According to PBEsol, ordered CaTa<sub>0.5</sub>Nb<sub>1.5</sub>Ru<sub>3</sub> (No. 107) has an average DOS within approximately ±0.4 eV of the Fermi level of 0.609 states/eV per atom, a polycrystalline shear modulus in the Voigt-Reuss-Hill approximation of 76.40 GPa, a VRH-averaged elastic modulus E of 196.2 GPa, a maximum zone-centre vibrational frequency of the computational cell of 264.4 cm^-1, a mixing energy relative to CaNb<sub>2</sub>Ru<sub>3</sub> and CaTa<sub>2</sub>Ru<sub>3</sub> in the P4/mmm structure of 0.280 meV atom⁻¹ and an isotropic Poisson ratio (VRH) of 0.284.
According to r2SCAN, Cu1 H2 Rb1 (No. 227) has a θ<sub>D</sub>^el of 330.3 K.
At the PBEsol level, Mg2Cd3STe4 (Cm) shows an E<sub>f</sub> of -0.63 eV atom⁻¹.
According to r2SCAN+rVV10, a neutral Ca vacancy in Sr2CaSnTe4 (P2/m) (32-atom cell, from the pure elements) has an energy of formation of 5.77 eV.
According to HSE12s, a substitutional Si impurity at the P site (Si<sub>P</sub>) in a sheet of Cr1 O5 P1 (1 in every 4 substituted) (remark: doubtful) has a conduction band minimum below the vacuum level of 8.35 eV.
At the SCAN+rVV10 level, the (110) surface of Pb2HgO2Cl2 (C2/m) (11.0 Å film) shows a conduction band minimum below the vacuum level of 3.72 eV.
According to PET-MAD-S 1.6+D3(BJ) (machine-learned potential), In2 N2 Sr1 (No. 194) has a lowest ω<sub>opt</sub>(Γ) (< 0 if imaginary) of 33.41 cm^-1.
According to AM05, Au2 Sn3 (No. 167) has a calculated band gap E<sub>g</sub> of 0.00 eV.
According to HISS, a substitutional Mg impurity at the In site (Mg<sub>In</sub>) in Ag1 In1 Zr6 (No. 200) (1 in every 4 substituted) has an average DOS within approximately ±0.4 eV of the Fermi level of 0.681 states/eV per atom.
According to PBEsol, the (100) surface of Rb2RuCl5Br (I4mm) (10.6 Å film) has an average DOS within approximately ±0.2 eV of the Fermi level of 0.708 states/eV per atom, a near-E<sub>F</sub> spin polarization of -99.98 % and a largest single-site spin moment (m<sub>max</sub>) of 1.342 μB.
At the HSE06 level, ordered In<sub>0.125</sub>Al<sub>0.875</sub>As (No. 160) shows a calculated largest E<sub>g</sub> near the Fermi energy of 1.579 eV and a calculated HOMO-LUMO gap of 1.579 eV.
At the WC level, a neutral Sr vacancy (V<sub>Sr</sub>) in Li2 O4 Si1 Sr1 (No. 121) (32-atom host supercell) shows a total spin magnetic moment of the cell of 2 μB and a largest single-site spin moment (m<sub>max</sub>) of 0.246 μB.
According to PET-MAD-S 1.6 (machine-learned potential), a substitutional I impurity at the Se site (I<sub>Se</sub>) (next to 1 Ca and 3 Mo) in Chevrel phase CaMo<sub>6</sub>Se<sub>8</sub> (1 in every 16 substituted) has a ΔE<sub>sub</sub> of 0.73 eV.
At the GW (G0W0@r2SCAN) level, a neutral Sb-on-P antisite in B4PAs2Sb (R3m) (32-atom cell) shows a calculated largest E<sub>g</sub> near the Fermi energy of 1.128 eV and a calculated HOMO-LUMO gap of 1.128 eV.
At the TM level, a neutral He interstitial in Ru5Rh7 (P2/m) (24-atom cell, Ru-rich) (remark: doubtful: it includes the strain energy of another functional's geometry) shows an energy of formation of 5.23 eV.
According to HSE06, the (11-20) O6 Sn1 Ti2 surface (No. 162) (10.0 Å thick layer) has an ionisation energy of 8.53 eV.